First-principles data

Within r²SCAN+rVV10, CaLa<sub>2</sub>HfAs<sub>4</sub> [P2/m, monoclinic] is found to have a ħω_p of 1.57 eV, an rms Fermi velocity ⟨v_F²⟩^(1/2) of 4.49 ×10⁵ m/s, a ρλ of 93.1 ×10⁻¹⁶ Ω m², a ħω_p,min of 1.46 eV, a largest principal plasma frequency of 1.63 eV and a ρλ along the most favorable axis of 88.0 ×10⁻¹⁶ Ω m².
Ba<sub>2</sub>SrGe<sub>6</sub> [Immm, orthorhombic] was studied in r²SCAN, where its ħω_p equals 2.50 eV, its rms Fermi velocity ⟨v_F²⟩^(1/2) equals 5.01 ×10⁵ m/s, its ρλ equals 43.1 ×10⁻¹⁶ Ω m², its ħω_p,min equals 0.83 eV, its largest principal plasma frequency equals 3.34 eV and its ρλ along the most favorable axis equals 23.3 ×10⁻¹⁶ Ω m².
Within r²SCAN, Ca2PdCu3Sn4 [P-4m2] is found to have a ħω_p of 5.41 eV, an rms Fermi velocity ⟨v_F²⟩^(1/2) of 7.61 ×10⁵ m/s, a ρλ of 13.3 ×10⁻¹⁶ Ω m², a ħω_p,min of 4.01 eV, a largest principal plasma frequency of 5.98 eV and a ρλ along the most favorable axis of 11.1 ×10⁻¹⁶ Ω m².
Within r²SCAN, AuIn<sub>4</sub> [Ccce, orthorhombic] is found to have a ħω_p of 6.32 eV, an rms Fermi velocity ⟨v_F²⟩^(1/2) of 10.0 ×10⁵ m/s, a ρλ of 13.2 ×10⁻¹⁶ Ω m², a ħω_p,min of 5.73 eV, a largest principal plasma frequency of 6.78 eV and a ρλ along the most favorable axis of 12.1 ×10⁻¹⁶ Ω m².
Ca<sub>3</sub>Mg<sub>2</sub> [P4/mbm, tetragonal] was studied in r²SCAN, where its ħω_p equals 4.42 eV, its rms Fermi velocity ⟨v_F²⟩^(1/2) equals 5.27 ×10⁵ m/s, its ρλ equals 14.1 ×10⁻¹⁶ Ω m², its ħω_p,min equals 4.36 eV, its largest principal plasma frequency equals 4.54 eV and its ρλ along the most favorable axis equals 14.1 ×10⁻¹⁶ Ω m².
LaMgPd [Pmma, orthorhombic] was studied in r²SCAN, where its ħω_p equals 2.65 eV, its rms Fermi velocity ⟨v_F²⟩^(1/2) equals 3.15 ×10⁵ m/s, its ρλ equals 23.5 ×10⁻¹⁶ Ω m², its ħω_p,min equals 2.34 eV, its largest principal plasma frequency equals 3.03 eV and its ρλ along the most favorable axis equals 18.4 ×10⁻¹⁶ Ω m².
YbPdSb [F-43m, cubic] was studied in r²SCAN, where its ħω_p equals 3.40 eV, its rms Fermi velocity ⟨v_F²⟩^(1/2) equals 1.81 ×10⁵ m/s, its ρλ equals 16.7 ×10⁻¹⁶ Ω m² and its current spin polarisation P equals 29 %.
Y3Mg2Pd3 [P63/mcm] was studied in r²SCAN, where its ħω_p equals 2.70 eV, its rms Fermi velocity ⟨v_F²⟩^(1/2) equals 2.93 ×10⁵ m/s, its ρλ equals 22.2 ×10⁻¹⁶ Ω m², its ħω_p,min equals 2.70 eV, its largest principal plasma frequency equals 2.71 eV and its ρλ along the most favorable axis equals 19.9 ×10⁻¹⁶ Ω m².